First-principles data

crystal, symmetry, system, method, remark, result, experiment
face-centered cubic iridium, -, -, DFT-PBEsol, -, bulk elastic modulus 391 GPa, "bulk modulus = 371 GPa (polycrystal, 298 K)"
AlCo2Ti2, Immm, -, vdW-DF3-opt1, -, mean atomic volume 13.4 Å3/atom, -
InHfSc2C, P4/mmm, +0.5% strain applied along the [110] axis, MACE-MPA-0 (machine-learned potential), -, strain energy 0.287 meV/atom; uniaxial stress σ (positive in tension) 0.984 GPa, -
CsLiSe, P-6m2, -, PBEsol+D3(BJ), -, bulk elastic modulus 26 GPa, -
NiIrSi, P42/mmc, -, GAM, -, lowest ω_opt(Γ) (< 0 if imaginary) 134.3 cm^-1, -
PdBaSi3, I4mm, -, MACE-MPA-0 (machine-learned potential), -, mean atomic volume 20.2 Å3/atom, -
SnHfS4, P3m1, -, rev-vdW-DF2, without LO-TO splitting, ω_max(Γ) 346 cm^-1, -
Sn6STe5, P-3m1, -4.5% biaxial strain in the (10-10) plane, PET-OMat-S (machine-learned potential), -, lowest ω_opt(Γ) (< 0 if imaginary) -52.21 cm^-1, -
GaNb, Cmcm, -, DFT-PBEsol, "doubtful: the average over energy may be far from the value at the Fermi level itself, and can even change the other way", DOS within ~0.2 eV of E_F 0.267 states/eV per atom, -
BaSn2Te3, C2/c, -, DFT-PBEsol, without LO-TO splitting, ω_max(Γ) 144 cm^-1, -
CuK4RbO2Se, P4/mmm, -, DFT-r2SCAN, -, m_e* 0.71 m_e, -
Al3Pt4W, P4/mmm, -, DFT-r2SCAN, -, mean atomic volume 14.6 Å3/atom, -